DFT results

Q: What does rev-vdW-DF2 give for the surface reaction BH2Cl_ads → BH2_ads + Cl_ads on single-crystal Ir(111) (remark: this method missed its lab check; the barrier may be far too high, as the path may not begin at the reactant's lowest pose; further bonds break past the saddle)?
A: The forward activation barrier from the adsorbed reactant is 1.17 eV and the ETS relative to the gas-phase reactant is -0.90 eV.

Q: What does transition-state theory on HSE06-D3(BJ)//r2SCAN+rVV10 give for the reaction O-H* + AlMe2(OiPr) → O-AlMe2* + iPrOH (first ligand exchange) on hydroxylated α-Al2O3(0001), with 15.3 bridging OH per nm² (cell area 1.37 nm²) (remark: r2SCAN+rVV10 missed its lab check on barriers; the products lie above the transition state)?
A: The log10 of the rate constant (s⁻¹) for reaction from the adsorbed state at 100 °C is 5.4, the log10 of the rate constant (s⁻¹) for reaction from the adsorbed state at 200 °C is 6.9, the log10 of the rate constant (s⁻¹) for reaction from the adsorbed state at 300 °C is 7.9 and the log10 of the rate constant (s⁻¹) for reaction from the adsorbed state at 400 °C is 8.6.

Task: estimate the HSE06 ΔSCF on r2SCAN geometries result for an O atom (neighbours Ga at 1.88 Å (which has 4 O), Ga at 1.88 Å (5 O), In at 2.07 Å (5 O); 3.93 Å from the defect) at an O vacancy (charge 0; the missing O was bonded to 2 In, 1 Ga and 1 Zn; nearest metals Zn at 1.5 Å, In at 1.9 Å, Ga at 2.1 Å, In at 3.0 Å and Ga at 3.6 Å) in amorphous InGaZnO4 generated with a cooling rate of 3 K/ps (remark: not checked against measurements; a learned potential made the glass; includes a lasting rearrangement of the glass).
Answer: O 1s XPS binding energy shift vs. the mean over O atoms in the defect-free film 0.25 eV

Task: estimate the PBEsol ΔSCF on r2SCAN+rVV10 geometries result for a Hf atom (bonded to 3 N and 5 C, and to Si of the surface) of intact adsorbed HfCp(NMe2)3 on bare Si(100), with buckled dimers (p(2×2)) (coverage 0.85 per nm²) (remark: its lab check passed, but had no case like this; partly dissociated, with a bond stretched by over 18%; its calibration, in a metal, may not carry over; less sure, as electrons probably drifted into a level that the hole pulls down; less sure for a transition metal in a compound).
Answer: BE(Hf 4f7/2) relative to E_vac of the surface prior to adsorption (single-line experimental calibration) 21.24 eV